First-principles data

crystal & theory & remark & conduction band discontinuity ΔE$_{c}$ (positive if higher in the film) [eV] \\
\hline
Fd-3m Ge(110) on P-4m2 Ga2AsP(112) [zincblende (110)], fit 2 & r2SCAN+rVV10 & not checked against measurements & -0.33 \\
SnS(100)/AgAlSe$_{2}$(103) & r2SCAN+rVV10 with HSE06 band edges & this method missed its lab check & -0.09 \\
NaInS$_{2}$(10$\bar{1}$4)/Bi$_{2}$GeTe$_{4}$(0001) & r2SCAN+rVV10 with HSE06 band edges & this method missed its lab check & 1.85 \\
Bi$_{2}$SiO$_{5}$(100)/In$_{2}$S$_{3}$(001) & r2SCAN+rVV10 with HSE06 band edges & this method missed its lab check & 0.80 \\
LiO(10$\bar{1}$0)/PbS(100) & r2SCAN+rVV10 with HSE06 band edges & this method missed its lab check & 3.29 \\
Cu$_{3}$TaS$_{4}$(110)/BiTaO$_{4}$(010) & r2SCAN+rVV10 with HSE06 band edges & this method missed its lab check & 0.54 \\
Bi$_{4}$Ge$_{3}$O$_{12}$(100)/cubic GaN(100) & r2SCAN+rVV10 with HSE06 band edges & this method missed its lab check & 1.78 \\
KZnF$_{3}$(100)/PbClF(001) & r2SCAN+rVV10 with HSE06 band edges & this method missed its lab check & 2.72 \\